ωB97M-V//ωB97X-D3(BJ) gives gaseous GeF2I2 (name: difluorodiiodogermane) (remark: not checked against measurements) an ionization energy (adiabatic) of 10.08 eV and an adiabatic electron affinity of 2.41 eV.
B2GP-PLYP-D3(BJ)//ωB97X-D3(BJ) gives gaseous BEt (name: ethylboron) (remark: not checked against measurements) an adiabatic ionisation energy to the rearranged cation of 8.39 eV.
B2GP-PLYP-D3(BJ)//ωB97X-D3(BJ) gives gaseous CCl2BrI (name: bromodichloroiodomethane) (remark: the ion is at best metastable) an ionization energy (adiabatic) of 9.52 eV.
PBE0-D3(BJ)//ωB97X-D3(BJ) predicts that gaseous Re(NMe2) (name: (dimethylamido)rhenium) (remark: not checked against measurements; a ground state's spin is unsure) has an ionization energy (adiabatic) of 6.53 eV.
B2GP-PLYP-D3(BJ)//ωB97X-D3(BJ) predicts that gaseous PtOCl2 (name: dichlorooxoplatinum) (remark: not checked against measurements; a ground state's spin is unsure) has an ionization energy (adiabatic) of 9.78 eV, a vertical electron affinity of 3.48 eV and an adiabatic electron affinity of 3.58 eV.
ωB97M-V//ωB97X-D3(BJ) gives gaseous BH(NHMe) (name: hydrido(methylamido)boron) (remark: not checked against measurements) an ionization energy (adiabatic) of 6.50 eV.
B2GP-PLYP-D3(BJ)//ωB97X-D3(BJ) predicts that gaseous CHFBr2 (name: dibromofluoromethane) (remark: not checked against measurements) has an adiabatic ionisation energy to the rearranged cation of 10.28 eV, an EA_ad (anion is a loosely bound fragment complex) of 1.06 eV and a VDE of the anion (dissociated into weakly bound fragments) of 3.79 eV.
B2GP-PLYP-D3(BJ)//ωB97X-D3(BJ) predicts that gaseous ReO3Br (name: bromotrioxorhenium) (remark: not checked against measurements) has an ionization energy (adiabatic) of 11.91 eV, a vertical electron affinity of 1.18 eV, an adiabatic electron affinity of 1.71 eV and an E(neutral) − E(anion) at the anion's equilibrium geometry of 2.09 eV.
r2SCAN-D4//ωB97X-D3(BJ) gives gaseous nPrNH2 (name: propylamine) an ionization energy (adiabatic) of 8.34 eV.
r2SCAN-D4//ωB97X-D3(BJ) gives gaseous AlFCl (name: chlorofluoroaluminium) an ionization energy (adiabatic) of 8.34 eV.
ωB97M-V//ωB97X-D3(BJ) gives gaseous AlF2(thf) (name: difluoro(tetrahydrofuran)aluminium) (remark: not checked against measurements) an ionization energy (adiabatic) of 5.60 eV.
ωB97M-V//ωB97X-D3(BJ) gives gaseous Al(NMe2) (name: (dimethylamido)aluminium) (remark: not checked against measurements) an ionization energy (adiabatic) of 7.71 eV.
B2GP-PLYP-D3(BJ)//ωB97X-D3(BJ) predicts that gaseous MoCl5(NH2) (name: amidopentachloromolybdenum) (remark: not checked against measurements; spin-contaminated) has an adiabatic ionisation energy to the rearranged cation of 9.27 eV, an adiabatic electron affinity of 3.95 eV and an E(neutral) − E(anion) at the anion's equilibrium geometry of 4.01 eV.
r2SCAN-D4//ωB97X-D3(BJ) gives gaseous MoCpCl(CO) (name: carbonylchloro(cyclopentadienyl)molybdenum) (remark: not checked against measurements; a ground state's spin is unsure) an ionization energy (adiabatic) of 6.97 eV.
ωB97M-V//ωB97X-D3(BJ) gives gaseous Ge(CH2Ph)Cl2 (name: (benzyl)dichlorogermanium) (remark: not checked against measurements) an ionization energy (adiabatic) of 7.32 eV.
ωB97M-V//ωB97X-D3(BJ) predicts that gaseous GaMe(NSi2H6) (name: (disilylamido)(methyl)gallium) (remark: not checked against measurements) has an ionization energy (adiabatic) of 6.22 eV.
CCSD(T)//ωB97X-D3(BJ) gives gaseous Sc(NH2) (name: amidoscandium) (remark: not checked against measurements; spin-contaminated) an ionization energy (adiabatic) of 6.49 eV, a vertical electron affinity of 0.21 eV and an adiabatic electron affinity of 0.36 eV.
ωB97M-V//ωB97X-D3(BJ) predicts that gaseous GaMe(CH2Ph) (name: (benzyl)(methyl)gallium) (remark: not checked against measurements) has an ionization energy (adiabatic) of 5.78 eV.
ωB97M-V//ωB97X-D3(BJ) predicts that gaseous In(OiPr)2 (name: diisopropoxoindium) (remark: not checked against measurements; the ion is at best metastable) has an ionization energy (adiabatic) of 6.88 eV.
ωB97M-V//ωB97X-D3(BJ) gives gaseous TiO(OH) (name: hydroxooxotitanium) (remark: not checked against measurements) an ionization energy (adiabatic) of 7.23 eV and a vertical electron affinity of 0.91 eV.
PBE0-D3(BJ)//ωB97X-D3(BJ) predicts that gaseous AlCl2(NSi2H6) (name: dichloro(disilylamido)aluminium) (remark: not checked against measurements) has an ionization energy (adiabatic) of 9.28 eV, an adiabatic electron affinity of 1.29 eV and an E(neutral) − E(anion) at the anion's equilibrium geometry of 2.58 eV.
ωB97M-V//ωB97X-D3(BJ) predicts that gaseous Mg(NCO) (name: (isocyanato)magnesium) (remark: not checked against measurements) has an ionization energy (adiabatic) of 7.68 eV.
CCSD(T)//ωB97X-D3(BJ) predicts that gaseous GeFI3 (name: fluorotriiodogermane) (remark: not checked against measurements) has an ionization energy (adiabatic) of 9.52 eV and an adiabatic electron affinity of 2.44 eV.
ωB97M-V//ωB97X-D3(BJ) predicts that gaseous ZnClI (name: chloroiodozinc) (remark: not checked against measurements) has an ionization energy (adiabatic) of 9.91 eV and an adiabatic electron affinity of 1.22 eV.
ωB97M-V//ωB97X-D3(BJ) predicts that gaseous SiHBr2 (name: dibromosilyl radical) has an ionization energy (adiabatic) of 7.55 eV.
ωB97M-V//ωB97X-D3(BJ) predicts that gaseous GaMe2(CH2Ph) (name: (benzyl)dimethylgallium) (remark: not checked against measurements) has an ionization energy (adiabatic) of 7.40 eV, an adiabatic electron affinity of 0.16 eV and an E(neutral) − E(anion) at the anion's equilibrium geometry of 0.90 eV.
CCSD(T)//ωB97X-D3(BJ) gives gaseous NiFCl (name: chlorofluoronickel) (remark: not checked against measurements; a ground state's spin is unsure) an ionization energy (adiabatic) of 11.74 eV.
B2GP-PLYP-D3(BJ)//ωB97X-D3(BJ) predicts that gaseous VOBr2 (name: dibromooxovanadium) (remark: not checked against measurements) has an ionization energy (adiabatic) of 8.79 eV, a vertical electron affinity of 2.33 eV, an adiabatic electron affinity of 2.68 eV and an E(neutral) − E(anion) at the anion's equilibrium geometry of 3.00 eV.
ωB97M-V//ωB97X-D3(BJ) predicts that gaseous Ir(C2H4)2 (name: bis(ethylene)iridium) (remark: not checked against measurements; a ground state's spin is unsure; the ion may have a lower form) has an ionization energy (adiabatic) of 7.59 eV.
PBE0-D3(BJ)//ωB97X-D3(BJ) predicts that gaseous BH2 (name: boron dihydride) has an ionization energy (adiabatic) of 8.43 eV.
r2SCAN-D4//ωB97X-D3(BJ) gives gaseous VO2 (name: vanadium dioxide) (remark: the double hybrid and the other functionals disagree) an ionization energy (adiabatic) of 8.55 eV.
PBE0-D3(BJ)//ωB97X-D3(BJ) gives gaseous BHBr (name: bromohydridoboron) an ionization energy (adiabatic) of 7.60 eV.